Computed values

With PBEsol, we obtain for HfTi2O6 [C2] a lattice parameter a of 10.27 Å, a cell parameter along the b axis of 5.722 Å, a c-axis lattice parameter of 6.383 Å, a mass density of 3.279 g cm⁻³, an avg. NN distance rNN of 1.821 Å and a ∠(a, c) of the conventional cell of 90.95 °.
With rSCAN, we obtain for KGdSn2O6 [P4/mmm] a net magnetization of 0.70 μ_B/atom.
With PBEsol, we obtain for Zn3SeTe2 [I-4m2] (+1.2% uniaxial strain along [001]) (remark: doubtful) an average electronic part of the relative permittivity of 8.691.
With SevenNet-l3i5+D3(BJ) (machine-learned potential), we obtain for MgZn4O5 [R3m] an E_f of -1.69 eV atom⁻¹.
Calculations on TaNbN2 [P-6m2] (25% unlike-species pairs, P-6m2 ordering) with r2SCAN yield an electronic DOS in a window of about ±0.4 eV centered on the Fermi energy of 0.069 states/eV per atom.
Calculations on Hf3Ti2N5 [R-3m] (ε_biax = -2.4% in the (0001) plane) with MACE-MPA-0 (machine-learned potential) yield a strain energy of 18.70 meV/atom and a ⟨σ∥⟩ (tension positive) of -11.72 GPa.
With PET-OMat-S (machine-learned potential), we obtain for HfTiO4 [P21] (ε_biax = -0.8% in the (001) plane) a strain energy of 1.630 meV/atom and a ⟨σ∥⟩ (tension positive) of -3.104 GPa.
Calculations on Mo3VS7Se [P3m1] (ε_biax = -1.5% in the (0001) plane) with r2SCAN yield a net magnetization of 0.08 μ_B/atom.